Calculated properties

DFT (r2SCAN) gives NiAs-type NiTe [P63/mmc] a mismatch between the filled Ni d states and copper's of 0.75 eV.

DFT (r2SCAN) gives Nb2Ni3Sb3 [#44] a mismatch between the filled Ni d states and copper's of 0.13 eV.

DFT (r2SCAN) gives skutterudite NiP3 a mismatch between the filled Ni d states and copper's of 0.49 eV.

DFT (r2SCAN) predicts that hexagonal Mg2Ni has a mismatch between the filled Ni d states and copper's of 1.68 eV.